Simulation summary

InP (F-43m) with Tl on 1.56% of the In sites (3.1×10²⁰ cm⁻³), periodic array of neutral dopants, at the undoped r2SCAN+rVV10 lattice, site symmetry -43m
functional: r2SCAN
remark: not checked against measurements
mean nearest-neighbour distance of thallium: 2.593 angstrom
Tl off-center displacement: 0.00 angstrom
mean nearest-neighbour distance at the substitution site in the pristine host: 2.549 angstrom